Computed values

Task: estimate the MACE-MPA-0 (machine-learned potential) result for NaBiTi$_2$O$_6$ [C2/m, #12].
Answer: heat of formation -2.6 eV/atom

Task: estimate the PBE+D3(BJ) result for Mg6S5Se [P3m1].
Answer: heat of formation -1.5 eV/atom

Q: What does MACE-MPA-0+D3(BJ) (machine-learned potential) give for NaLiY$_2$S$_4$ [P1, #1] (P1-ordered)?
A: The heat of formation is -2.0 eV/atom.

Task: estimate the DFT-PBEsol result for FeNiB$_2$ [I$\bar{4}$m2, #119].
Answer: heat of formation -0.4 eV/atom

Q: What does rev-vdW-DF2 give for Sn$_2$OH$_2$ [C2/m, #12]?
A: The heat of formation is -0.3 eV/atom.

Q: What does PET-OMat-S (machine-learned potential) give for GdCuPb [P63/mmc]?
A: The heat of formation is -0.4 eV/atom.

Q: What does vdW-DF-C09 give for TaVO5 [Pm]?
A: The heat of formation is -2.7 eV/atom.

Q: What does vdW-DF-C09 give for AgCuNiSn [Pmm2] (remark: doubtful: it includes the strain energy of another functional's geometry)?
A: The heat of formation is 0.1 eV/atom.